Within r²SCAN+U, tetragonal K₂NaMnF₆ (I4/mmm) is found to have an atomic volume of 14 Å3/atom.
Within r2SCAN meta-GGA, monoclinic LaCoN₃ (C2/m) is found to have a calculated bandgap of 0.7 eV.